DFT results

With r2SCAN+rVV10, we obtain for ordered Ta$_{0.8}$Nb$_{0.2}$Se$_{2}$ [R3m] a mean atomic volume of 22.4 Å³ per atom. With r2SCAN+rVV10, we obtain for C$_{9}$H$_{12}$O$_{4}$ [P$\bar{1}$] a mean atomic volume of 8.6 Å³ per atom. Calculations on Zr3Au2Zn4 [C2/m] with r2SCAN meta-GGA yield a mean atomic volume of 17.4 Å³ per atom. With r2SCAN meta-GGA, we obtain for Al$_{13}$Sr$_{7}$ [P$\bar{3}$m1] a mean atomic volume of 24.7 Å³ per atom. With r2SCAN meta-GGA, we obtain for TaPdF$_{6}$ [I4/mmm] a mean atomic volume of 20.1 Å³ per atom. Calculations on Li2CoIn8 [P4/mmm] with r2SCAN meta-GGA yield a mean atomic volume of 21.8 Å³ per atom. Calculations on TbCuSnS3 [P21/m] with r2SCAN meta-GGA yield a mean atomic volume of 22.2 Å³ per atom. Calculations on RhNiBaGe$_{2}$ [I$\bar{4}$m2] with r2SCAN meta-GGA yield a mean atomic volume of 20.9 Å³ per atom.